* AlFeMn14 (Amm2, orthorhombic): SevenNet-0 (machine-learned potential) V/N 11 A^3/atom